Calculated properties

Within DFT-r2SCAN, Nb3RuZr2 (#194) is found to have a width of hyperbolic range of 0.00 eV and a mean interband ε2 from 800 to 2500 nm of 59.
Na2Pd3O7 (P-1) was studied in DFT-r2SCAN, where its electron mass (at 21° from [10−1]) equals 2.1 m_e, its electron mass (at 15° from the normal to the ab plane) equals 2.8 m_e and its electron mass (at 6° from b) equals 4.4 m_e.
CuO3V (#204) was studied in DFT-r2SCAN, where its site moments (V) equals -0.53 μB and its site moments (O) equals 0.10 μB.
Within r2SCAN+U, AlF6Pu (#225) is found to have a mean Bader charge (Al) of 2.65 e, a mean Bader charge (Pu) of 2.40 e and a mean Bader charge (F) of -0.84 e.